Calculated properties

| Compound | Case | Theory | Remark | Static dielectric constant perpendicular to c at fixed strain | Static dielectric constant along c at fixed strain |
|---|---|---|---|---|---|
| lutetium-doped wurtzite GaN (25% of cation sites) | cell and ions relaxed to zero stress, single Ga36Lu12N48 SQS cell | HSE06 | not checked against measurements | 10.00 | 12.13 |
| gallium-doped wurtzite Al0.67Sc0.33N (16.7% of cation sites) | (0001) film, equibiaxial strain +2%, one SQS realization, cell contents Al24Sc16Ga8N48 | r²SCAN+rVV10 | not checked against measurements | 10.08 | 15.00 |
| wurtzite Al0.75Sc0.25N with Ti on 8.33% of the cation sites and C on 8.33% of the anion sites | cell and ions relaxed to zero stress, single Al32Sc12Ti4C4N44 SQS cell | LDA | - | 10.55 | 15.63 |
| wurtzite Al0.75Sc0.25N co-doped with Mg (4.17% of cation sites) and Hf (4.17% of cation sites) | cell and ions relaxed to zero stress, single Al32Sc12Hf2Mg2N48 SQS cell | HSE06 | - | 9.12 | 12.53 |
| Hf-doped wurtzite AlN with Hf on 18.8% of cation sites and charge-compensating vacancies on 6.25% of cation sites | cell and ions relaxed to zero stress, single Al36Hf9N48 SQS cell | PBEsol | - | 9.52 | 16.61 |
| boron-doped wurtzite GaN (16.7% of cation sites) | (0001) film, equibiaxial strain -3%, one SQS realization, cell contents Ga40B8N48 | PBEsol | not checked against measurements | 9.47 | 11.84 |
| wurtzite AlN co-doped with Be (4.17% of cation sites) and Si (4.17% of cation sites) | cell and ions relaxed to zero stress, single Al44Be2Si2N48 SQS cell | HSE06 | - | 7.91 | 9.35 |
| wurtzite AlN co-doped with Be (16.7% of cation sites) and Hf (16.7% of cation sites) | cell and ions relaxed to zero stress, single Al32Be8Hf8N48 SQS cell | PBEsol | - | 10.57 | 16.04 |